Calculated properties

HSE gives YAlO3 perovskite a formation energy of -3.5 eV atom⁻¹. Experiment gives YAlO3 (Pnma) a formation enthalpy of -1813.4 kJ/mol, or -3.7589 eV/atom (perovskite, 298 K). BEEF-vdW gives BaMg2Zn2 (space group C2/m) a mean atomic volume of 28 Å³ per atom. PET-OMat-S+D3(BJ) (machine-learned potential) predicts that Bi3S3O2 (space group I4/mmm) (remark: without LO-TO splitting) has a highest Γ-point phonon frequency of 524 cm⁻¹. HISS predicts that VRh (space group Cmmm) (+4.5% biaxial strain in the (100) plane, other dimensions held) has a wavenumber of the lowest-lying optical phonon at the Brillouin zone centre (negative if imaginary) of 127.0 cm⁻¹. optPBE-vdW predicts that Ba2ScBiO6 (space group R-3) has a wavenumber of the lowest-lying optical phonon at the Brillouin zone centre (negative if imaginary) of 22.20 cm⁻¹. r2SCAN+rVV10 gives NiAuSn (space group I4/mmm) (-1.5% uniaxial strain along [100]) a mean atomic volume of 17 Å³ per atom. DD-r2SCANH predicts that InAlMo2O8 (space group P-3m1) (+1% biaxial strain in the (0001) plane, other dimensions held) has a theoretical lowest direct band-gap energy E_dir of 5.356 eV. r²SCAN gives α-Sc a bulk modulus of 55 GPa. In the lab, it shows a bulk modulus of 57 GPa (293 K, adiabatic). RS-DDH gives Sr2Bi2O2S3 (space group C2/m) a theoretical band gap of 2.2 eV. DFT-LDA gives SnGe5Pb2 (space group Cmm2) (remark: without LO-TO splitting) a highest Γ-point phonon frequency of 238 cm⁻¹. PBEsol+D3(BJ) gives bcc SF6 (space group Im-3m) (at 2 GPa) a wavenumber of the lowest-lying optical phonon at the Brillouin zone centre (negative if imaginary) of -74.70 cm⁻¹. PET-OMat-S (machine-learned potential) predicts that WRuCoNi (space group Pmmm) (+2% biaxial strain in the (001) plane) (remark: without LO-TO splitting) has a highest Γ-point phonon frequency of 241 cm⁻¹. mTASK gives Ga4AlAs5 (space group I-4) an electron band mass of 0.10 mₑ. HSE12s predicts that GeSi10C (space group P3m1) (-2% biaxial strain in the (0001) plane) has a mean atomic volume of 18 Å³ per atom. PET-OMAD-S+D3(BJ) (machine-learned potential) gives GeNH6F (space group R3m) a wavenumber of the lowest-lying optical phonon at the Brillouin zone centre (negative if imaginary) of -205.3 cm⁻¹. SevenNet-l3i5 (machine-learned potential) gives TiZrInGa (space group P4mm) (remark: doubtful: it relaxed to a cell whose proportions differ from the given one's by over 8%) a mean atomic volume of 19 Å³ per atom.